Computed values

We ran r2SCAN on r2SCAN+rVV10 geometries on an N atom (bonded to 2 C and Ta; N-C 1.45 Å, N-Ta 2.08 Å) of intact adsorbed Ta(NMe2)5 on bare Ir(111) surface (adsorption density 0.98 nm⁻²) (remark: partly dissociated, with a bond stretched by over 18%; the hole is probably overscreened in this small cell; a charge-transfer final state, so the main line may lie higher) and found that its Bader charge of N (with the core hole, counting its charge) is -1.18 e and its adsorbate's gain of Bader electrons with the core hole (which overstates the charge transfer) is 0.80.
We ran r²SCAN on an N atom (bonded to 6 Ti at 2.10 to 2.14 Å; 3.0 Å from the defect's centre; 2.1 Å into the electrode from the electrode's outer plane) at O on N's site (4.2 Å into the electrode from the electrode's outer plane) in a stack of monoclinic HfO2(010) sandwiched between TiN(001) electrodes with an excess of 3.7 O atoms/nm² (remark: one small model of the interface) and found that its Bader charge of N (ground state) is -1.82 e.
We ran r²SCAN on Sb on Ga's site in wurtzite GaN (P63mc) (charge 0) and found that its Bader charge of N (mean over 3 atoms 2.1 Å from the defect's centre) is -1.60 e, its Bader charge of N (one atom 2.7 Å from the defect's centre) is -1.63 e, its Bader charge of Ga (mean over 9 atoms 3.2 Å from the defect's centre) is 1.61 e, its Bader charge of Ga (mean over 2 atoms 3.4 Å from the defect's centre) is 1.62 e, its Bader charge of Ga (one atom 4.9 Å from the defect's centre) is 1.67 e and its Bader charge of N (mean over 3 atoms 5.0 Å from the defect's centre) is -1.62 e.
When a pair made of a vacancy on the nitrogen sublattice and a carbon substitutional on silicon in β-silicon nitride (P63/m) (defect charge -1, N site with CN = 3, host d(N–Si) = 1.73–1.74 Å) is calculated with r²SCAN (remark: the vacancy's electrons may be shared out unevenly), the Bader charge of N (one atom 2.0 Å from the defect's centre) is -1.92 e, the Bader charge of N (mean over 2 atoms 2.1 Å from the defect's centre) is -1.92 e, the Bader charge of Si (one atom 2.1 Å from the defect's centre) is 2.21 e, the Bader charge of Si (one atom 2.2 Å from the defect's centre) is 2.30 e, the Bader charge of N (one atom 2.8 Å from the defect's centre) is -2.29 e and the Bader charge of N (mean over 2 atoms 2.9 Å from the defect's centre) is -2.29 e.